formula & system & method & remark & result \\
\hline
oxygen vacancy near the a-La₂O₃/a-HfO₂ interface & 0.4 Å into the amorphous HfO2 from interface 2, at a site bonded to 3 Hf + 1 La & HSE & one site in one model & total spin magnetic moment (q = +1) 1 μ_B; shortest Hf-Hf distance across the vacancy in charge state +1 3.59 Å; max. Hirshfeld spin per atom (Hf, q = +1) 0.46 μ_B \\
Ge3≡Ge• center with its central Ge replaced by B near the interface between HfO₂ and Ge(001) & 0.6 Å into the Ge from interface 2, the lower (001) face of Ge against HfO2 & HSE & one site in one model & total spin magnetic moment (q = -1) 1 μ_B; distance from the B atom to its nearest bonded neighbor, Ge, in the -1 charge state 2.061 Å; q_IAO(B), charge state -1 -0.61 e; max. Hirshfeld spin per atom (B, q = -1) 0.50 μ_B \\
nitrogen vacancy with added fluorine near the interface of pseudomorphic Al₀.₂₅Ga₀.₇₅N on GaN(0001) & 1.0 Å into the Al0.25Ga0.75N from interface 1, the Ga face, (0001), of GaN against Al0.25Ga0.75N & HSE & one site in one model & total spin magnetic moment (q = +1) 1 μ_B; distance from the F atom to its nearest bonded neighbor, Ga, in the +1 charge state 2.042 Å; q_IAO(F), charge state +1 -0.43 e; max. Hirshfeld spin per atom (Ga, q = +1) 0.33 μ_B \\
a Si vacancy near the interface of SiO2 on 4H-SiC(1-100) & 2.8 Å into the 4H-SiC from interface 1, at a site bonded to 4 C & HSE & one site in one model; the defect moves or rebonds away from this site & total spin magnetic moment (q = +1) 1 μ_B; shortest C-C distance across the vacancy in charge state +1 1.57 Å; max. Hirshfeld spin per atom (C, q = +1) 0.49 μ_B \\
one B guest atom on free-standing monolayer 1H-MoS₂ in which one S of the top face is swapped for O & where it lands from above & RPBE-D3(0) on r2SCAN+rVV10 geometries & bonds of the sheet break open & net spin magnetic moment μs 1 μ_B \\
O vacancy with added H and F near the interface of Al2O3 on GaN(0001) & 0.8 Å into the amorphous Al2O3 from interface 1, the Ga face, (0001), of GaN against Al2O3 & HSE & one site in one model & total spin magnetic moment (q = +2) 0.00 μ_B \\
an O vacancy near the interface of amorphous Al2O3 on ZnO(11-20) & 5.3 Å into the amorphous Al2O3 from interface 2, at a site bonded to 3 Al & HSE & one site in one model & total spin magnetic moment (q = 0) 0.00 μ_B; shortest Al-Al distance across the vacancy in charge state 0 2.79 Å \\
Si dangling bond (backed by two O and one Si) with added S near the interface of SiO2 on Si(110) & 1.4 Å into the amorphous SiO2 from interface 1 & HSE & one site in one model; the passivant also bonds to other atoms & total spin magnetic moment (q = 0) 1 μ_B; distance from the S atom to its nearest bonded neighbor, Si, in the 0 charge state 2.133 Å; q_IAO(S), charge state 0 -0.37 e; max. Hirshfeld spin per atom (Si, q = 0) 0.32 μ_B \\
single Se atom on free-standing graphene, divacancy with 4 rim C → N substitutions & where it lands & HSE06-D3(BJ) on r2SCAN+rVV10 geometries & the spin state depends on the k-mesh & net spin magnetic moment μs 0.00 μ_B \\
interstitial O near the a-ZrO₂/a-SiO₂ interface & 0.4 Å into the amorphous ZrO2 from interface 1, bonded to 1 O + 1 Zr at charge +2, bonded to 1 Si + 1 Zr at charge -2 & HSE & one site in one model & total spin magnetic moment (q = +2) 0.00 μ_B; distance from the O atom to its nearest bonded neighbour, O, charge state +2 1.378 Å; q_IAO(O), charge state +2 -0.41 e \\
As vacancy near the heterointerface of Al₀.₂₅Ga₀.₇₅As grown pseudomorphically on GaAs(001) & 2.1 Å into the Al0.25Ga0.75As from interface 1, at a site bonded to 1 Al + 3 Ga & HSE & one site in one model & total spin magnetic moment (q = -2) 1 μ_B; shortest Al–Ga separation across the vacancy, charge state -2 2.69 Å; max. Hirshfeld spin per atom (Ga, q = -2) 0.27 μ_B \\
Si₂N₂O on Si(001) & Si dangling bond (backed by three Si, a centre of the Pb family) with N in place of the Si near the interface, 0.9 Å into the Si from interface 1 & HSE & one site in one model & total spin magnetic moment (q = +1) 1 μ_B; distance from the N atom to its nearest bonded neighbor, Si, in the +1 charge state 1.656 Å; q_IAO(N), charge state +1 -1.03 e; max. Hirshfeld spin per atom (Si, q = +1) 0.25 μ_B \\
As_ad on free-standing ML 2H-WSe₂ & - & HSE & the same atoms are lower as another defect; such sites, shapes and spins missed their lab check & total spin magnetization for charge state +1 2 μ_B; separation between the As atom and its closest neighbour, Se, for q = +1 2.38 Å; height of the As atom above the outermost atomic plane (q = +1) 2.29 Å; Bader net charge on arsenic in charge state +1 0.39 e; total spin magnetization for charge state 0 3 μ_B; separation between the As atom and its closest neighbour, Se, for q = 0 3.95 Å \\
one H atom on free-standing pristine monolayer 1H-WS2 & where it lands & RPBE-D3(0) on r2SCAN+rVV10 geometries & - & net spin magnetic moment μs 1 μ_B \\
interstitial O near the a-ZrO₂/a-Al₂O₃ interface & 2.6 Å into the amorphous Al2O3 from interface 2, bonded to 2 Al + 1 O at charge +2, bonded to 3 Al at charge -2 & HSE & one site in one model; the defect moves or rebonds away from this site; its depth differs with its charge & total spin magnetic moment (q = -2) 0.00 μ_B; distance from the O atom to its nearest bonded neighbor, Al, in the -2 charge state 1.785 Å; q_IAO(O), charge state -2 -0.89 e \\
single germanium vacancy near the boundary between SiO₂ and (110) Si₀.₇₅Ge₀.₂₅ pseudomorphically strained to silicon & 2.9 Å into the Si0.75Ge0.25 from interface 1, at a site bonded to 1 Ge + 3 Si & HSE & one site in one model & total spin magnetic moment (q = -1) 1 μ_B; shortest Si–Ge separation across the vacancy, charge state -1 2.73 Å; max. Hirshfeld spin per atom (Si, q = -1) 0.23 μ_B \\